First-principles data

Si3Ge (P-4m2) with Te on 0.521% of the Si sites (1.9×10²⁰ cm⁻³) (ordered alloy, periodic array of neutral dopants, site beside 2 Si and 2 Ge, at the undoped r2SCAN lattice, site symmetry mm2, no spin-orbit coupling) was studied in TASK on r2SCAN geometries (remark: not checked against measurements; another form is close in energy, and other methods may prefer it; its carriers are neither clearly free nor bound), where its energy of the conduction valley at 0.33 of the way from Γ to Z relative to the band edge (undoped host) equals 0.254 eV. Within r²SCAN, Mn-doped Si₃Ge (P-4m2, 6.25% of Ge sites substituted, 7.5×10²⁰ cm⁻³) (ordered alloy, neutral dopants in a periodic supercell, undoped r2SCAN lattice parameters, without SOC) (remark: not checked against measurements) is found to have an energy of the conduction valley at 0.33 of the way from Γ to Z relative to the band edge (undoped host) of 0.189 eV and a change on doping in the energy of the conduction valley at 0.33 of the way from Γ to Z relative to the band edge of -0.040 eV.